When Ba3Tb2IrO9 [P-3m1] is calculated with r2SCAN shifted to the HSE06 gap, the refractive index extrapolated to infinite wavelength is 2.26, the optical dielectric constant is 5.10, the n at 589 nm is 2.69, the Δn (long-wavelength limit) is 0.065, the birefringence value (Δn) at λ = 589 nm is 0.404 and the absorption threshold for vertical transitions at α = 1 μm⁻¹ is 2.19 eV.
We ran r2SCAN+rVV10 shifted to the HSE06 gap on KZnGaCl4 [P21/m] and found that its refractive index extrapolated to infinite wavelength is 1.82, its optical dielectric constant is 3.32, its n at 589 nm is 1.87, its Δn (long-wavelength limit) is 0.060, its birefringence value (Δn) at λ = 589 nm is 0.068 and its constringence is 26.
We ran r2SCAN shifted to the HSE06 gap on LaNiIO6 [P312] and found that its refractive index extrapolated to infinite wavelength is 1.91, its optical dielectric constant is 3.66, its n at 589 nm is 1.95, its Δn (long-wavelength limit) is 0.039, its birefringence value (Δn) at λ = 589 nm is 0.046 and its constringence is 37.
We ran r2SCAN shifted to the HSE06 gap on GaPaV2O8 [Cmmm] and found that its refractive index extrapolated to infinite wavelength is 2.27, its optical dielectric constant is 5.14, its n at 589 nm is 2.35, its Δn (long-wavelength limit) is 0.180, its birefringence value (Δn) at λ = 589 nm is 0.209 and its constringence is 19.
When AgBiSnS4 [Imma] is calculated with r2SCAN+rVV10 shifted to the HSE06 gap, the refractive index extrapolated to infinite wavelength is 2.94, the optical dielectric constant is 8.62, the n at 589 nm is 3.32, the Δn (long-wavelength limit) is 0.092, the birefringence value (Δn) at λ = 589 nm is 0.145 and the absorption threshold for vertical transitions at α = 1 μm⁻¹ is 1.71 eV.
We ran r2SCAN+U shifted to the HSE06 gap on SrFe2O4 [P21/c] and found that its refractive index extrapolated to infinite wavelength is 1.94, its optical dielectric constant is 3.75, its n at 589 nm is 2.00, its Δn (long-wavelength limit) is 0.015, its birefringence value (Δn) at λ = 589 nm is 0.015 and its constringence is 21.
When TlCr3V2S8 [Cm] is calculated with r2SCAN shifted to the HSE06 gap, the refractive index extrapolated to infinite wavelength is 3.05, the optical dielectric constant is 9.32, the n at 589 nm is 3.66, the Δn (long-wavelength limit) is 0.148, the birefringence value (Δn) at λ = 589 nm is 0.706 and the absorption threshold for vertical transitions at α = 1 μm⁻¹ is 1.79 eV.
When Ba5Y8Ni4O21 [I4/m] is calculated with r2SCAN+U shifted to the HSE06 gap, the refractive index extrapolated to infinite wavelength is 2.00, the optical dielectric constant is 3.99, the n at 589 nm is 2.04, the Δn (long-wavelength limit) is 0.018, the birefringence value (Δn) at λ = 589 nm is 0.020 and the constringence is 36.